DFT results

Within HISS, platinum-site gold (site 1 of 3) in Cu8 Ni3 Pt5 [No. 12] (1-in-15 replacement) is found to have an electronic density of states near the Fermi level (within about 0.4 eV) of 0.317 states/eV per atom.
Within vdW-DF-cx, RhIn5 [Pmma] is found to have an electronic density of states near the Fermi level (within about 0.4 eV) of 0.368 states/eV per atom.